First-principles data

We ran PBE+D3(BJ) on monoclinic TaMoS₄ (Pm) and found that its heat of formation is -1.10 eV atom⁻¹.